Simulation summary

[transition-state theory on ωB97M-V//r2SCAN+rVV10] amorphous TiO2 with 4.1 OH per nm², reaction [C2H3O2]* + Ru(tmm)(CO)3 → [C2H3O2]Ru(tmm)(CO)2* + CO (Ru(tmm)(CO)3 = tricarbonyl(trimethylenemethane)ruthenium) at a full inhibitor layer of acetic acid (bound by AcOH + OH* → C2H3O2* + H2O; 4.1 per nm²), less one molecule per cell,, 1.46 nm² cell, gas at 10 Pa (remark: not checked against measurements; an unconfirmed saddle; its electronic state is in doubt; one patch of a glass that a learned potential made; with estimated vibrations): log10(net TOF / s⁻¹) at 150 °C, without competing reactions = -13.6, log10(net TOF / s⁻¹) at 250 °C, without competing reactions = -11.3, log10(net TOF / s⁻¹) at 350 °C, without competing reactions = -9.6
[PBE0-D3(BJ)//ωB97X-D3(BJ)] gas-phase dissociative ionization e⁻ + SbH2Ph → SbHPh⁺ + H + 2 e⁻ (remark: not checked against measurements): thermochemical reaction threshold ΔE(0 K) = 10.02 eV
[RPBE on r2SCAN+rVV10 geometries] one W atom on free-standing monolayer 1H-WSe2 with O in place of one Se of the upper face (remark: not checked against measurements; the top is a crossing of two electronic states; assumes that the spin changes freely; a lower state that displaces an atom of the sheet isn't counted): ΔE‡ for passage through the sheet from the most stable site = 2.21 eV
[r²SCAN] cubic GaP [No. 216], tensile loading in the [111] direction, uniaxial stress state: lateral strain ε_lat normal to the plane containing the load axis and [1-10] at 15% longitudinal tensile strain = -1.4 %, lateral strain ε_lat normal to the plane containing the load axis and [1-10] at 17.5% longitudinal tensile strain = -1.3 %
[rev-vdW-DF2//r2SCAN+rVV10] SiH3(NMe2) adsorbed on β-Si3N4(0001) with 6.0 NH2 and 6.0 NH per nm², 0.67 intact molecules per nm² (remark: not checked against measurements): E_ads (negative for stable adsorption) = -0.37 eV
[HSE06 ΔSCF] HfO2 on SiO2/Si(110), Hf atom (bonded to 6 O at 1.97 to 2.26 Å; bonded to the added O; 0.3 Å into the amorphous SiO2 from the SiO2/HfO2 interface nearest the channel's lower face) at interstitial O (charge -2; 0.8 Å into the amorphous HfO2 from the SiO2/HfO2 interface nearest the channel's lower face) in a stack (remark: atoms' shifts narrowly missed their lab check; one small model of the interface; includes a wider rearrangement of the stack; without the defect, a final state kept from drawing electrons into an empty level; a final state kept from drawing electrons into an empty level; the frozen core made Hf's shifts 21% too large in test molecules): defect-induced shift in the Hf 4f binding energy of the same atom = -0.78 eV
[PBE0-D3(BJ)//ωB97X-D3(BJ)] process e⁻ + Rh(CO)2(NO) → Rh(CO)(NO)⁻ + CO (DEA, gas phase) (remark: not checked against measurements): thermochemical reaction threshold ΔE(0 K) = 0.01 eV
[HSE06-D3//r2SCAN+rVV10] TiCl4 adsorbed on amine-functionalized monoclinic HfO2(001) with bridging NH2 and bridging OH at 3.8 and 3.8 per nm², respectively, 0.95 intact molecules per nm² (remark: not checked against measurements; the surface is metastable, as it has a lower form): E_ads (negative for stable adsorption) = -2.19 eV
[a collision-limit estimate on ωB97M-V//PBE0-D3(BJ)] gas-phase reaction InCl2(OCH2CF3) → InCl2 + OCH2CF3 (remark: not checked against measurements): log₁₀ of the upper-bound high-pressure-limit rate coefficient in s⁻¹ at 200 °C = -13.9, log₁₀ of the upper-bound high-pressure-limit rate coefficient in s⁻¹ at 300 °C = -8.0, log₁₀ of the upper-bound high-pressure-limit rate coefficient in s⁻¹ at 400 °C = -3.8
[transition-state theory on optB88-vdW//r2SCAN+rVV10 (no better than guessing on published processes)] H-terminated Si(100)-(2×1) (one H per dimer atom) vs. a-SiO2 (4.1 OH/nm²), initial uptake of HfCl4 after the inhibitor trimethoxy(propyl)silane (100 Pa; a full layer wherever it stays), gas-phase precursor at a pressure of 10 Pa (remark: r2SCAN+rVV10 missed its lab check on sticking probabilities; first steps on ideal surfaces, not a film's selectivity; one patch of a glass that a learned potential made; the limits are for a further step that takes 1 s or no time; the slab has a lower form; this approach missed its lab check on selectivity): lower bound for the base-10 logarithm of the ratio of uptake rates on H-passivated Si versus SiO2 at 150 °C = -18.9, lower bound for the base-10 logarithm of the ratio of uptake rates on H-passivated Si versus SiO2 at 250 °C = -8.4, lower bound for the base-10 logarithm of the ratio of uptake rates on H-passivated Si versus SiO2 at 350 °C = -6.9, upper limit on the base-10 logarithm of the ratio of precursor uptake rates on hydrogen-passivated silicon versus SiO2 at 150 °C = -12.3, upper limit on the base-10 logarithm of the ratio of precursor uptake rates on hydrogen-passivated silicon versus SiO2 at 250 °C = -3.0, upper limit on the base-10 logarithm of the ratio of precursor uptake rates on hydrogen-passivated silicon versus SiO2 at 350 °C = -2.4
[CCSD(T)//ωB97X-D3(BJ)] gas-phase DEA reaction e⁻ + HfCl → Hf + Cl⁻ (remark: not checked against measurements; an atom's spin-orbit lowering may be too small): thermochemical reaction threshold ΔE(0 K) = 1.59 eV
[r2SCAN+SOC] L12 YPt3 [Pm-3m], r2SCAN structure: resistivity–mean free path product, constant-λ approximation = 11.2 ×10⁻¹⁶ Ω m²